We ran r2SCAN on crystalline Mo3TaN4 on amorphous ZrO2 with 2 O/nm² between them (remark: a learned potential made the glass; this method failed its lab check) and found that its gate electrode EWF is 4.199 eV.
When the Pm-3n W(100)/C2/c NdB$_{3}$O$_{6}$(10-1) interface is calculated with r²SCAN+rVV10 with HSE06 band edges (remark: this method failed a lab check: a barrier's change between two metals on one substrate; 4f levels left out), the n-type Schottky barrier is 3.05 eV and the p-type Schottky barrier is 4.40 eV.
We ran r²SCAN+rVV10 with HSE06 band edges on P-3m1 Sc2C(0001) on Pbcn MgNb2O6(100) (remark: this method failed a lab check: a barrier's change between two metals on one substrate) and found that its n-type Schottky barrier is 0.81 eV and its p-type Schottky barrier is 4.38 eV.
We ran r²SCAN+rVV10 with HSE06 band edges on a P-3m1 BaMg$_{2}$P$_{2}$(0001)/P-3m1 BaMg$_{2}$Bi$_{2}$(0001) stack and found that its valence band lineup (film measured from the substrate) is -1.14 eV and its conduction band lineup (film measured from the substrate) is 0.05 eV.